DFT results

compound  system  theory  remark  initial-state part of the Pt 4f7/2 shift (relative to Pt bonded to 8 C in gaseous Pt(MeCp)Me3, after adding the adsorbate-free surface's work function) [eV]
bare (0001)-oriented cobalt surface  Pt atom (bonded to 7 C) of intact adsorbed Pt(MeCp)Me3, surface concentration Γ = 1.19 nm⁻²  r2SCAN ΔSCF on r2SCAN+rVV10 geometries  not checked against measurements; at best metastable, as a reacted form is lower; less sure for a transition metal in a compound  1.60